Computed values

Formula  Symmetry  Method  Incompressibility [GPa]
calcium peroxide  Immm, No. 71  r2SCAN meta-GGA  102